Computed values

At the optB88-vdW//rev-vdW-DF2 level, SiF2I2(ads) → SiFI2(ads) + F(ads) on Si-terminated tetragonal MoSi2(112) (remark: the same calculation in rev-vdW-DF2 missed its lab check) shows a reaction barrier measured from the adsorbed reactant of 0.81 eV and a transition-state energy referenced to the vapor-phase reactant of 0.15 eV.

At the RPBE//rev-vdW-DF2 level, the dissociation of adsorbed Al(N(CH3)2)2Br into adsorbed Al(N(CH3)2)Br and N(CH3)2 on Al-terminated Al3Ti(110) shows a reaction barrier measured from the adsorbed reactant of 0.83 eV and a transition-state energy referenced to the vapor-phase reactant of -0.48 eV.

According to rev-vdW-DF2, the reaction Mo((CH3)3CN)N* → MoN* + (CH3)3CN* on Mo/N-terminated β-Mo2N(001) (remark: this method missed its lab check; the program warned about an electronic state) has a reaction barrier measured from the adsorbed reactant of 0.93 eV.

According to RPBE//rev-vdW-DF2, the reaction CH2CO* → CH2* + CO* on Ir(111) has a reaction barrier measured from the adsorbed reactant of 0.28 eV and a transition-state energy referenced to the vapor-phase reactant of -0.58 eV.

According to RPBE//rev-vdW-DF2, the fragmentation Ta(NH2)(HI)(a) → Ta(NH2)(a) + HI(a) on (10-11)-oriented ε-TaN with nitrogen termination has a reaction barrier measured from the adsorbed reactant of 0.25 eV.

According to RPBE//rev-vdW-DF2, the elementary step SiH2* → SiH* + H* on CoSi(100) (Co/Si termination, Si precoverage 12.8 nm⁻²) (1.17 nm² cell) (remark: the surface itself rearranges) has a reaction barrier measured from the adsorbed reactant of 0.86 eV and a difference in gas-referenced transition-state energy between the covered and clean surfaces (covered − clean) of 1.08 eV.

According to RPBE//rev-vdW-DF2, the dissociation of adsorbed CH3NH2 into adsorbed CH3 and adsorbed NH2 on the Ru/Si-terminated (110) surface of CsCl-type RuSi has a reaction barrier measured from the adsorbed reactant of 2.50 eV and a transition-state energy referenced to the vapor-phase reactant of 2.00 eV.

According to r2SCAN+rVV10//rev-vdW-DF2, the reaction Ru(dmbd)(CO)3* → Ru(CO)3* + dmbd* on Ru(0001) precovered with 7.5 H per nm² (1.59 nm² cell, dmbd: 2,3-dimethylbutadiene) (remark: the same calculation in rev-vdW-DF2 missed its lab check on clean surfaces' barriers; a ligand is bound by another atom than usual; DFT didn't follow the whole path) has a reaction barrier measured from the adsorbed reactant of 1.42 eV.

According to rev-vdW-DF2, the reaction AlH2(CH2CHCH2)* → AlH(CH2CHCH2)* + H* on Al/Ir-terminated IrAl(110) (remark: this method missed its lab check; a bond is so stretched that an adsorbate may be little more than its pieces) has a reaction barrier measured from the adsorbed reactant of 0.12 eV.

At the optB88-vdW//rev-vdW-DF2 level, CH3C(ads) → CH3(ads) + C(ads) on Cu(111) (remark: the same calculation in rev-vdW-DF2 missed its lab check) shows a reaction barrier measured from the adsorbed reactant of 2.38 eV.

According to r2SCAN+rVV10//rev-vdW-DF2, SiIOCH(CH2N(CH3)2)(CH3)* dissociation to SiI* + dmap* over NiSi(111) (Ni/Si termination) (dmap: 1-dimethylamino-2-propoxide) (remark: the same calculation in rev-vdW-DF2 missed its lab check; close to its periodic image, so may depend on the cell's size; the barrier may be too low, as DFT didn't follow the whole path) has a reaction barrier measured from the adsorbed reactant of 0.04 eV.

According to optB88-vdW//rev-vdW-DF2, scission of surface-bound BH2N(CH3)2 into surface-bound N(CH3)2 and BH2 on Mo(321) (remark: the same calculation in rev-vdW-DF2 missed its lab check) has a reaction barrier measured from the adsorbed reactant of 0.91 eV and a transition-state energy referenced to the vapor-phase reactant of -1.33 eV.

At the rev-vdW-DF2 level, the elementary step AlH2(CH2CHCH2)* → AlH(CH2CHCH2)* + H* at the Al/Ni-terminated (110) surface of NiAl (remark: this method missed its lab check) shows a reaction barrier measured from the adsorbed reactant of 0.09 eV and a transition-state energy referenced to the vapor-phase reactant of -2.03 eV.

At the r2SCAN+rVV10//rev-vdW-DF2 level, loss of a C atom from CNH* to the Al/Co-terminated CoAl(110) surface, leaving NH* + C* (remark: the same calculation in rev-vdW-DF2 missed its lab check; the slab's lower magnetic state isn't used) shows a reaction barrier measured from the adsorbed reactant of 1.16 eV.

At the rev-vdW-DF2 level, loss of one H atom from adsorbed SiHF3 to the surface, forming SiF3* and H*, on Si-terminated Mo5Si3(110) (remark: this method missed its lab check; the saddle is mainly another motion than the bond's breaking) shows a reaction barrier measured from the adsorbed reactant of 0.17 eV and a transition-state energy referenced to the vapor-phase reactant of -0.06 eV.

According to rev-vdW-DF2, the elementary step ScHCl2* → ScCl2* + H* at the Al/Sc-terminated (111) surface of Al3Sc (remark: this method missed its lab check) has a reaction barrier measured from the adsorbed reactant of 0.20 eV.

At the optB88-vdW//rev-vdW-DF2 level, Si–F bond cleavage in SiF* to form Si* and F* on Si-terminated IrSi(011) (axis convention b < a < c) (remark: the same calculation in rev-vdW-DF2 missed its lab check) shows a reaction barrier measured from the adsorbed reactant of 0.55 eV.

According to optB88-vdW//rev-vdW-DF2, CH2CH(CH2)O* → CH2CHCH2* + O* on Rh(211) (remark: the same calculation in rev-vdW-DF2 missed its lab check) has a reaction barrier measured from the adsorbed reactant of 0.31 eV.

According to optB88-vdW//rev-vdW-DF2, the elementary step CH3CCCCH2* → CH2CCCCH2* + H* at the Co/Si-terminated (110) surface of CoSi2 (remark: the same calculation in rev-vdW-DF2 missed its lab check) has a reaction barrier measured from the adsorbed reactant of 0.88 eV.

At the rev-vdW-DF2 level, loss of one F atom from adsorbed SiFI to the surface, forming SiI* and F*, on Si-terminated NbSi2(10-12) (remark: this method missed its lab check; the surface itself rearranges) shows a reaction barrier measured from the adsorbed reactant of 0.43 eV.

According to rev-vdW-DF2, the reaction Al(CH3CH(CH2)CH3)2(iPr-amd)* → Al(CH3CH(CH2)CH3)(iPr-amd)* + CH3CH(CH2)CH3* on Al-terminated θ-CuAl2(001) (iPr-amd: N,N'-diisopropylacetamidinate) (remark: this method missed its lab check) has a reaction barrier measured from the adsorbed reactant of 0.90 eV and a transition-state energy referenced to the vapor-phase reactant of -0.22 eV.

According to r2SCAN+rVV10//rev-vdW-DF2, CH3CH(CH3)NCHCNC(CH2)CH3* → CH3CH(CH3)NCHCNC(CH2)CH2* + H* on Ni(111) (remark: the same calculation in rev-vdW-DF2 missed its lab check; its magnetic state may differ from rev-vdW-DF2's) has a reaction barrier measured from the adsorbed reactant of 0.60 eV.

At the rev-vdW-DF2 level, the reaction SiBrCl3* → SiCl3* + Br* on Si-terminated C54-TiSi2(111) (remark: this method missed its lab check) shows a reaction barrier measured from the adsorbed reactant of 0.44 eV and a transition-state energy referenced to the vapor-phase reactant of 0.03 eV.

According to RPBE//rev-vdW-DF2, the decomposition of adsorbed CCCC to adsorbed CCC and adsorbed atomic carbon over the Ni-terminated (100) surface of δ-Ni2Si (lattice constants b < a < c) has a reaction barrier measured from the adsorbed reactant of 2.06 eV.

According to RPBE//rev-vdW-DF2, CH3NCCH2_ad → CH3NCCH_ad + H_ad on the (010) facet of ScSi terminated by both Sc and Si (axis lengths c < a < b) has a reaction barrier measured from the adsorbed reactant of 0.87 eV and a transition-state energy referenced to the vapor-phase reactant of -0.74 eV.

At the rev-vdW-DF2 level, the reaction C6H6* → CHCHCHCHCHCH* on Al-terminated γ-TiAl(110) (remark: this method missed its lab check) shows a reaction barrier measured from the adsorbed reactant of 1.31 eV and a transition-state energy referenced to the vapor-phase reactant of 0.82 eV.

At the optB88-vdW//rev-vdW-DF2 level, CH3CH2CH2* → CH3CHCH2* + H* on Co(0001) (remark: the same calculation in rev-vdW-DF2 missed its lab check) shows a reaction barrier measured from the adsorbed reactant of 0.20 eV.